formula	system	method	remark	result
initially clean asymmetric-dimer Si(100)-p(2×2) with HF added to a coverage of 6.8 × 10¹⁴ cm⁻²	recoil ejection of H from the surface, kick along the outward normal to the H atom, which has 1 H-Si bond to the surface and lies 1.88 Å below the highest atom, 1.18 nm² cell at 0 K, one trajectory after a recoil of 3.729 eV	r2SCAN molecular dynamics	-	rise of the H (at 2.13 fs) 0.53 Å; rise of the H (at 4.97 fs) 1.05 Å; rise of the H (at 9.29 fs) 1.55 Å; rise of the H (at 15.43 fs) 2.04 Å; rise of the H (at 23.41 fs) 2.51 Å; rise of the H (at 33.91 fs) 3.04 Å
Si diffusion along the Σ11 [1$\bar{1}$0] symmetric tilt boundary with a (113) boundary plane in fcc Al	-	DFT (r2SCAN)	this method missed its lab check	energy of the substitutional Si above the most stable state of Si there 0.00 eV; energy of the pair of substitutional Si and a vacancy on Al sites above the most stable state of Si there 0.61 eV; energy of the Si interstitial or interstitialcy above the most stable state of Si there 1.15 eV
non-crystalline GeSe$_{2}$	one HF molecule, at one cell's lowest site, centred 3.03 Å from the nearest atom of the undisturbed glass, closest contact H to Se 2.18 Å, at rest	r2SCAN+rVV10	a learned potential made the glass	harmonic wavenumber of the guest with the glass held still (highest mode) 3170 cm-1; harmonic wavenumber of the guest with the glass held still (2nd highest mode) 730 cm-1; harmonic wavenumber of the guest with the glass held still (3rd highest mode) 620 cm-1; harmonic wavenumber of the guest with the glass held still (4th highest mode) 160 cm-1; harmonic wavenumber of the guest with the glass held still (5th highest mode) 100 cm-1; harmonic wavenumber of the guest with the glass held still (6th highest mode) 80 cm-1
wurtzite-phase Al$_{0.86}$B$_{0.14}$N (0001) layer between two grounded Si-terminated NiSi$_{2}$ (111) contacts	8 cation planes thick, ordered alloy with zigzag chains of the rarer cation, fluorite-type NiSi2 strained to fit the film, abrupt single-domain model	LDA on r2SCAN+rVV10 geometries	the same calculation in r2SCAN+rVV10 missed its lab check; the electrode is strained by up to 5.8%; an electrode reconstructed; includes any change in the interface's bonding	change in the electron barrier on polarization switching (pointing away from the electrode minus toward it) -0.59 eV
Si dangling bond (backed by two Si and one O) with added H near the interface of SiO2 on Si(001) under 1.5% biaxial tension	0.8 Å into the Si from interface 2	HISS	one site in one model; a lower structure may be missing; the same calculation in HSE06 missed its lab check	binding energy (positive if bound) relative to a free H atom (charge 0 before and after) 3.43 eV; binding energy (positive if bound) relative to a free H atom (Fermi level at the VBM of Si) 2.86 eV; binding energy (positive if bound) relative to a free H atom (Fermi level at mid-gap of Si) 3.43 eV; binding energy (positive if bound) relative to a free H atom (Fermi level at the CBM of Si) 3.43 eV
baddeleyite (zirconium dioxide)	nearest-neighbor $\mathrm{Cl_{O}}$–$\mathrm{F_{O}}$ pair, charge -1, spin 1/2, on the O site with 3 Zr at a mean 2.09 Å and the O site with 3 Zr at a mean 2.09 Å, about C1 symmetry, nucleus: Zr with 7 O at 2.06 to 2.26 Å, 3.19 Å from the atom with the most spin	hybrid DFT (HSE06)	hardly checked against measurements for such a metal; this charge is never the stable one; much of the isotropic part may be the PAW potential's error; the isotropic part is numerically unsure by about 3 MHz; the orbital term is left out, and may be large; the isotropic part lacks core polarization	isotropic ⁹¹Zr hyperfine coupling a 24.2 MHz
[WCl$_{5}$(H$_{2}$O)]/[WCl$_{5}$(H$_{2}$O)]⁻ redox pair in water	-	PBE0-D3(BJ)/SMD//B3LYP-D4 with no outer waters and a literature proton hydration energy	the same calculation in ωB97M-V/SMD missed its lab check; the method's mean absolute error on like measurements is 0.38 V; a species may have a lower form	standard reduction potential vs SHE 0.79 V
amorphous multicomponent oxide with In, Ga and Zn cations in a mole ratio of 3:2:1	O atom (bonded to 4 In; 3.95 Å from the defect) at interstitial H (charge -1; as H on metal; nearest metals In at 1.9 Å, In at 1.9 Å, Zn at 2.3 Å, In at 2.7 Å and Ga at 3.3 Å)	HSE06 on r2SCAN geometries	such values missed their lab check; a learned potential made the glass; usually not the lowest form at this charge	quadrupole coupling C_Q of ¹⁷O 1.32 MHz